Formula; Space group; Method; Volume [Å³ per atom]
Al2Ge2TeSe; P2/m, #10; rev-vdW-DF2; 26.6
Pb3STe2; Immm, #71; hybrid DFT (HSE06); 31.8
Sr4Ti3O10; I4/mmm; PET-MAD-S 1.6+D3(BJ) (machine-learned potential); 12.5
Nb4W3Mo2; P-3m1, #164; DFT-PBEsol; 16.3
HfV4CN4; R3m, #160; DFT-PBEsol; 9.1
Sr6SiGeO2; P4/mmm, #123; DFT (LDA); 24.2
Cd8S3Se4Te; P4/mmm, #123; DFT-PBEsol; 22.1
LiIrS2; P-3m1, #164; r²SCAN+D3(BJ); 15.5